Calculated properties

Cs$_2$SnBrCl$_5$ (I4mm) was studied in hybrid DFT (HSE06), where its calculated band gap E$_g$ equals 3.49 eV.
Within BLYP, the (10-10) surface of CoAg (R-3m) (4.6 Å film) is found to have a vacuum work function of 4.13 eV.
A (11-20) slab of ordered Mg$_{0.5}$Zn$_{0.5}$O (P3m1) (9.9 Å slab) was studied in PBE+U (remark: doubtful: it includes the strain energy of another functional's geometry), where its surface formation energy equals 1.12 J/m^2.
Within DFT-PBE, YLuN$_2$ (P4/mmm) (remark: doubtful: the gap is so narrow that the bands may be crossed or inverted) is found to have a calculated band gap E$_g$ of 0.12 eV.
Experimentally, Mg2Si (Fm-3m) has a = 6.351 Å (β, cubic, precipitate phase in Al-Mg-Si alloys). Within DFT (r2SCAN), cubic Mg$_2$Si is found to have a unit-cell parameter a of 6.328 angstrom.
Within DFT-PBE, a magnesium atom occupying an aluminum lattice site (next to 3 As and 1 P) in ordered AlP$_{0.5}$As$_{0.5}$ (R3m) (on 1 of 14 sublattice sites) is found to have a calculated max. energy gap near E$_F$ of 1.281 eV and a calculated highest occupied to lowest unoccupied eigenvalue gap of 0.000 eV.
A (110) slab of cubic Li$_2$S (8.1 Å slab) was studied in DFT (r2SCAN), where its surface formation energy equals 0.58 J/m^2.
A (110) slab of MoGeSi (I4mm) (6.9 Å slab) was studied in DFT-PBE, where its vacuum work function equals 4.20 eV.
Within DFT (r2SCAN), Zr substituting for Ti in TiNbB2 (Amm2) (1 in 7) is found to have a mean density of states in a window of roughly ±0.4 eV centred on E$_F$ of 0.378 states/eV per atom.
In the lab, the (110) surface of Cu (Fm-3m) shows a work function of 4.5 eV (single crystal, (110) face, angle-resolved photoemission). A (110) slab of fcc Cu (7.6 Å slab) was studied in AM05, where its vacuum work function equals 4.46 eV.
ordered GaSe$_{0.5}$S$_{0.5}$ (P6$_3$mc) was studied in SevenNet-0+D3(BJ) (machine-learned potential), where its E$_f$ equals -0.64 eV atom⁻¹.
An antimony atom occupying a tungsten lattice site in WSiO$_4$ (I-4m2) (on 1 of 4 sublattice sites) was studied in HSE06@PBE, where its calculated max. energy gap near E$_F$ equals 1.563 eV, its calculated highest occupied to lowest unoccupied eigenvalue gap equals 1.513 eV, its total magnetic moment per cell equals 1 μB and its maximum local spin moment equals 0.591 μB.